Computed values

RPBE//rev-vdW-DF2 run on SiHCl3 adsorbed on Co/Si-terminated CoSi(100) precovered with 2.6 acac per nm², 1.56 nm² cell, acac: acetylacetonate (remark: the same calculation in rev-vdW-DF2 missed its lab check on clean surfaces) finished: adsorbate binding energy (negative = attractive) = 0.20 eV